crystal, system, theory, remark, shortest O–Al bond length [Å], d_max(O–Al) [Å], O(surface)-Si(adsorbate) bond distance [Å]
bare α-Al2O3(0001), "surface O atom (bonded to 2 Al, and to Si of the adsorbate; 0.2 Å above the adsorbate-free surface's top heavy atom) beside reacted SiMeCl3 (split into CH3Cl2Si (on Al and O) and Cl (on Al)), coverage 0.73 per nm²", r2SCAN+rVV10, other products may be lower, 1.88, 1.95, 1.65